Simulation summary

With PBE+D3(BJ), we obtain for ordered Ge$_{1.5}$Si$_{1.5}$N$_4$ (Imm2) (under uniaxial strain of +2.25% in the [100] direction) an electron effective mass of 0.37 m_0. With GLLB-SC, we obtain for Hf2Si3C5 (P3m1) an electron effective mass of 0.85 m_0. Calculations on MgCd3S2Se2 (Amm2) with PBEsol yield an electron effective mass of 0.12 m_0. Calculations on rutile GeO$_2$ (P4$_2$/mnm) (P = 4.5 GPa) with mBJ yield an electron effective mass of 0.30 m_0. With PBE, we obtain for anatase-type SnO$_2$ (I4$_1$/amd) an electron effective mass of 0.20 m_0. When SnO2 (P42/mnm) is measured, the electron mass is 0.3 m_e (density-of-states). With rSCAN, we obtain for BC8 C (biaxially strained by -1.2% in the (110) plane) an electron effective mass of 0.42 m_0. Measurements on unstrained C (diamond, Fd-3m) find an electron mass of 0.386 m_e (single crystal, conductivity, time-resolved cyclotron resonance). Calculations on Mg$_2$NF (P-3m1) with PBE (remark: doubtful: the gap is so narrow that the bands may be inverted) yield an electron effective mass of 0.14 m_0. Calculations on Y$_2$GeSnO$_7$ (Cm) (biaxially strained by -0.75% in the (010) plane) with PBE yield an electron effective mass of 0.46 m_0. With rev-vdW-DF2, we obtain for HgPNI$_2$ (Amm2) (P = 2 GPa) (remark: doubtful: the k-points may have missed a band edge, or a crossing of bands) an electron effective mass of 0.67 m_0. With PBE+D3, we obtain for Cs2SnCdI6 (P4/m) an electron effective mass of 0.36 m_0. Calculations on BaZnFeH6 (F-43m) with PBEsol yield an electron effective mass of 1.15 m_0. Calculations on Ca$_4$PSbO (Amm2) (Amm2 chemical order, 67% hetero-pairs) with PBEsol yield an electron effective mass of 0.24 m_0.